With N12, we obtain for CdZn2BiSb in P-3m1, trigonal ((0001) in-plane biaxial strain of -0.5%) a calculated band gap of 0.00 eV.
With optPBE-vdW, we obtain for Pd6NiSn in P4/mmm a calculated band gap of 0.00 eV.
With BEEF-vdW, we obtain for HfZr3Co4 in Pmmm, orthorhombic a calculated band gap of 0.00 eV.
Calculations on NiCl2 in P21/c, monoclinic (same cell size and shape as PdCl2) with HSE yield a calculated band gap of 2.69 eV. Experimentally, unstrained NiCl2 (phase not stated) has a band gap of 4.7 eV (charge-transfer gap).